tetragonal Sr₂RhCoSi₂ (space group P4̄m2), under biaxial strain of +3.6% in the (001) plane
functional: r2SCAN meta-GGA
out-of-plane strain ε_⊥ for the (001) orientation: -4.257 %